DFT results

gas-phase reaction Ca(Me-amd)2 → Ca(Me-amd) + Me-amd, Me-amd: N,N'-dimethylacetamidinato; r²SCAN-D4//PBE0-D3(BJ) (remark: not checked against measurements); bond dissociation energy at 298 K (as an enthalpy): 399.9 kJ mol⁻¹
gas-phase reaction MoEt4 → MoEt3 + Et; ωB97M(2)//PBE0-D3(BJ); bond dissociation energy at 298 K (as an enthalpy): 250.2 kJ mol⁻¹
gas-phase reaction GeH3(SH) → GeH3 + SH; ωB97M-V//PBE0-D3(BJ) (remark: not checked against measurements); bond dissociation energy at 298 K (as an enthalpy): 322.1 kJ mol⁻¹; Gibbs free energy of reaction at 298 K and 1 bar: 281 kJ mol⁻¹; Gibbs free energy of reaction at 500 K and 1 bar: 253 kJ mol⁻¹; Gibbs free energy of reaction at 700 K and 1 bar: 225 kJ mol⁻¹
gas-phase reaction MgCp(nPr) → MgCp + nPr; ωB97M-V//PBE0-D3(BJ) (remark: not checked against measurements); bond dissociation energy at 298 K (as an enthalpy): 257.4 kJ mol⁻¹; Gibbs free energy of reaction at 298 K and 1 bar: 210 kJ mol⁻¹; Gibbs free energy of reaction at 500 K and 1 bar: 176 kJ mol⁻¹; Gibbs free energy of reaction at 700 K and 1 bar: 142 kJ mol⁻¹
gas-phase reaction Ti(C5Me5)H3 → Ti(C5Me5)H2 + H; ωB97M-V//PBE0-D3(BJ) (remark: not checked against measurements; a structure keeps a stray imaginary mode); bond dissociation energy at 298 K (as an enthalpy): 237.1 kJ mol⁻¹; Gibbs free energy of reaction at 298 K and 1 bar: 190 kJ mol⁻¹; Gibbs free energy of reaction at 500 K and 1 bar: 159 kJ mol⁻¹; Gibbs free energy of reaction at 700 K and 1 bar: 127 kJ mol⁻¹
gas-phase reaction Ir(iPr-amd)(chd) → Ir(iPr-amd) + chd, chd: 1,3-cyclohexadiene, iPr-amd: N,N'-diisopropylacetamidinato; r²SCAN-D4//PBE0-D3(BJ) (remark: not checked against measurements); bond dissociation energy at 298 K (as an enthalpy): 417.2 kJ mol⁻¹
gas-phase reaction MoEt5 → MoEt4 + Et; ωB97M(2)//PBE0-D3(BJ); bond dissociation energy at 298 K (as an enthalpy): 138.7 kJ mol⁻¹
gas-phase reaction BiHMe2 → BiMe2 + H; PBE0-D3(BJ) (remark: not checked against measurements); bond dissociation energy at 298 K (as an enthalpy): 240.3 kJ mol⁻¹; ΔS_rxn at 298 K and 1 bar: 111 J/(mol K)
the gas-phase reaction ZnMe2(NHMe2) → ZnMe2 + HNMe2; r²SCAN-D4//PBE0-D3(BJ) (remark: not checked against measurements); bond dissociation energy at 298 K (as an enthalpy): 39.9 kJ mol⁻¹
the gas-phase reaction As(iPr)3 → As(iPr)2 + iPr; r²SCAN-D4//PBE0-D3(BJ); bond dissociation energy at 298 K (as an enthalpy): 213.2 kJ mol⁻¹
gas-phase reaction SeH(SH) → SeH + SH; CCSD(T)//PBE0-D3(BJ) (remark: not checked against measurements); bond dissociation energy at 298 K (as an enthalpy): 228.1 kJ mol⁻¹
gas-phase reaction Ca(mmp)2 → Ca(mmp) + mmp, mmp: 1-methoxy-2-methyl-2-propoxo; ωB97M-V//PBE0-D3(BJ) (remark: not checked against measurements); bond dissociation energy at 298 K (as an enthalpy): 467.7 kJ mol⁻¹; Gibbs free energy of reaction at 298 K and 1 bar: 409 kJ mol⁻¹; Gibbs free energy of reaction at 500 K and 1 bar: 365 kJ mol⁻¹; Gibbs free energy of reaction at 700 K and 1 bar: 321 kJ mol⁻¹